Computed values

ligand-exchange intermediate for InCl3(g) + BH3(g) → InHCl2(g) + BH2Cl(g), total spin 0, having both the existing and the new bonds; ωB97M-V//ωB97X-D3(BJ) (remark: not checked against measurements); H(298 K) − ΣH(free reactants, 298 K): -65.4 kJ/mol
Mo((CH3)3CN)2(N(CH3)2)2 adsorbed on Mo(110); detailed balance with unit sticking on optB88-vdW//rev-vdW-DF2 (remark: the same calculation in rev-vdW-DF2 missed its lab check on binding energies); desorption rate constant at 200 °C, log10(k/s⁻¹): -26.6; desorption rate constant at 300 °C, log10(k/s⁻¹): -17.8; desorption rate constant at 400 °C, log10(k/s⁻¹): -11.7
the reaction BH2N(C(CH3)(NCH3))(CH3)* → BHN(C(CH3)(NCH3))(CH3)* + H* on Rh(111); optB88-vdW//rev-vdW-DF2 (remark: not checked against measurements); energy of reaction with all species adsorbed separately: -0.13 eV
diamond cubic Si, Hf_i, total magnetic moment 2 μB for q = +2 and 3 μB for q = +1; HSE06 hybrid DFT (remark: the spin is unsure; from an extrapolated curve; such barriers missed their lab check, and real ones can be far lower); classical hole-capture energy barrier from the crossing of the configuration-coordinate curves, initial charge +1: 0.24 eV
P6_3mc GaN with a substitutional Si_N concentration of 9.2×10²⁰ cm⁻³ (2.08% of N sites), periodic neutral impurities, r2SCAN lattice of the undoped host, spin-orbit coupling neglected; TASK on r²SCAN geometries (remark: not checked against measurements; the valence band edge is ill-defined); calculated average position of the spin-minority impurity-derived gap band with respect to the valence band top: 0.96 eV; calculated bottom of the in-gap minority-spin impurity band, measured from the valence band maximum: 0.75 eV; calculated in-gap IB maximum, E_max − E_v (minority spin): 1.12 eV; occupancy of the minority-spin in-gap impurity band: 67 %; Si character of the minority-spin in-gap impurity band: 22 %; weight of the minority-spin in-gap impurity band on the neighbors of Si: 27 %
bixbyite In2O3, V_In-mediated Zr_In diffusion, path: the lowest for long-range travel, charge -2; r2SCAN meta-GGA (remark: not checked against measurements); migration barrier E_m: 2.72 eV
the gas-phase dissociative electron attachment e⁻ + Ga(NH2) → Ga⁻ + NH2; B2GP-PLYP-D3(BJ)//ωB97X-D3(BJ) (remark: not checked against measurements; an atom's spin-orbit lowering may be too small); thermochemical threshold E_th(0 K): 3.51 eV
isolated B⁰–In⁰ atom pair, lowest electronic state found, head-on collision, vs. center-of-mass energy; scalar-relativistic CCSD(T) (remark: not checked against measurements); r_min at 1 eV: 1.693 Å; r_min at 3 eV: 1.573 Å; r_min at 10 eV: 1.353 Å; r_min at 30 eV: 1.096 Å; r_min at 100 eV: 0.821 Å; r_min at 300 eV: 0.609 Å